Calculated properties

Compound  Space group  Functional  Mean electron effective mass [m_e]
cubic Mg3BeSe4  P-43m  DFT (PBEsol)  0.19
rhombohedral CsBiSeTe  R3m  r2SCAN meta-GGA  0.18
SrCaN12  F222  rev-vdW-DF2  0.82
tetragonal BeCuAgGeS4  I-4  DFT (PBEsol)  0.15
monoclinic Cu2MgSnSSe3  Cm  r2SCAN+rVV10  0.08
monoclinic Au2In2SeS3  Cm  TASK  0.79
orthorhombic Al2BiSbO8  Cmmm  MGGAC  0.28
tetragonal KCaP  P4/nmm  DFT (PBEsol)  0.38